First-principles data

Within HSE, Zr substituting for Hf in HfTiInAl (space group P4mm) (1 in 8) is found to have a substitution energy E$_{sub}$ of -0.29 eV. Within HSE, Co5 Fe1 Pd2 (space group P3m1) (remark: doubtful: the cells may be in different spin or electronic states, so their differences needn't come from the stated change) is found to have a density of states N(E) averaged over approximately E$_F$ ± 0.2 eV of 0.299 states/eV per atom, a spin polarization around the Fermi energy of -26.68 % and a largest atomic spin magnetic moment of 3.161 Bohr magnetons. IrB2 (space group Pmmn) was studied in MACE-MPA-0 (machine-learned potential) (remark: doubtful: it relaxed to a cell whose proportions differ from the given one's by over 8%), where its volume equals 9.4 Å^3/atom. Within HSE, the Ac1 Bi2 Li2 Rb1 (11-20) surface (space group P-3m1) (7.3 Å film) is found to have a calculated energy gap of 0.98 eV. Within HSE, a neutral Si-site vacancy (site 2 of 7) in ordered Si$_{3.5}$Ge$_{1.5}$C$_2$ (space group P1) (28-atom cell) is found to have a density of states N(E) averaged over approximately E$_F$ ± 0.4 eV of 0.156 states/eV per atom. Within WC, the As1 Rh1 Zr1 (010) surface (space group Pnma) (3.9 Å film) (remark: doubtful: it includes the strain energy of another functional's geometry) is found to have a γ$_{surf}$ of 1.96 J m-2. Within OFR2, the Sr1 Zn3 (11-20) surface (space group R-3m) (6.5 Å film) is found to have a density of states N(E) averaged over approximately E$_F$ ± 0.2 eV of 0.637 states/eV per atom. the Ca2 Hf1 O4 (100) surface (space group Pbam) (14.2 Å film) was studied in HISS, where its valence band maximum below the vacuum level equals 7.17 eV. Within MACE-MPA-0 (machine-learned potential), Cd1 Hg2 Mg2 S8 Zn3 (space group Pm) is found to have a formation energy from the elements of -0.75 eV per atom. Within LDA+U, neutral Co on the In site in Co1 F6 In1 (space group R-3) (32-atom cell) is found to have a net spin magnetisation per cell of 19.99 Bohr magnetons and a largest atomic spin magnetic moment of 3.196 Bohr magnetons. Within r2SCAN+D3(BJ)+SOC, a 2D form of Se2 Te1 (space group C2) (2 layers) is found to have a valence band maximum below the vacuum level of 5.31 eV. Within MACE-MPA-0 (machine-learned potential), neutral Pd on the Pt site in Ba1 Pd8 Pt4 (space group C2/m) (26-atom cell, from the pure elements) is found to have a ΔE$_f$ of 0.24 eV.